Computed values

tetragonal Y3NiAg2 (space group P4/mmm) was studied in hybrid DFT (HSE06), where its average DOS within approximately ±0.2 eV of the Fermi level equals 0.624 states/eV per atom.
Within r²SCAN+D3(BJ), SiSbH (space group P3m1) is found to have a crystallographic density Dx of 3.609 g/cm3, an average nearest-neighbor distance ⟨dNN⟩ of 1.853 Å, a lattice parameter a of 3.985 Å and a mean Sb-site bond distance (CN = 3) of 2.585 Å.
Within HISS, In2Al3AsP4 (space group R3m) is found to have an electron effective mass of 0.34 m0.
Within r²SCAN-L, rhombohedral FrPtF6 (space group R-3m) is found to have an average DOS within approximately ±0.4 eV of the Fermi level of 0.963 states/eV per atom.